With DD-PBE0 on HSE06 geometries, we obtain for a substitutional Tc impurity at the Ga site in hexagonal gallium nitride (charge +2, spin 1, about C3v symmetry, nucleus: Ga with 4 N at 1.92 to 2.02 Å, 3.24 Å from the atom with the most spin, mean of 6 alike) (remark: the isotropic part lacks core polarization) an isotropic ⁶⁹Ga hyperfine coupling a of 28.6 MHz and an axial ⁶⁹Ga hyperfine coupling b (A∥ = a + 2b) of 3.19 MHz.